DFT results

r²SCAN+rVV10 predicts that tetragonal Ge7OsTe16 (space group I-4, tetragonal) has a G of 13 GPa and a modulus of elasticity in tension of 32 GPa.
DFT (r2SCAN) predicts that Ca2LaAg3 (space group Cmmm) has a density of 5.82 g/cm^3, a signed distance to the hull of all other phases (positive above) of 24 meV/atom, an atomization energy per atom of 3.07 eV per atom and a D(EF) of 0.67 per eV per atom.
DFT (r2SCAN) gives orthorhombic V5SiC2 (space group Immm, orthorhombic) a cell volume per atom of 11.1 Å³/atom.
DFT (r2SCAN) gives tetragonal Er2CuGa (space group P4/mmm, tetragonal) a density of 9.34 g/cm^3, a signed distance to the hull of all other phases (positive above) of 40 meV/atom and a D(EF) of 0.54 per eV per atom.
r²SCAN+D3 predicts that the (0001) face of trigonal CaZn2N2 (space group P-3m1, trigonal) has an ionisation energy I at the semilocal level of 3.93 eV and a depth of the conduction band minimum below the vacuum level in semilocal DFT of 2.73 eV.
hybrid DFT (HSE06) predicts that tetragonal Al2SnTe (space group I-42d, tetragonal) has a theoretical direct band gap of 1.71 eV.
r²SCAN+rVV10 predicts that the (0 1 5) face of orthorhombic Ba3In4Bi4 (space group Immm, orthorhombic) has a WF of 3.38 eV.
DFT (r2SCAN) gives monoclinic Ca4Ir3O10 (space group P21/c, monoclinic) (remark: the magnetic order is undecided) a site magnetic moment (max.) of 0.16 Bohr magnetons, a saturation magnetization of 0.05 T and an absolute DOS spin polarization at EF of 89 %.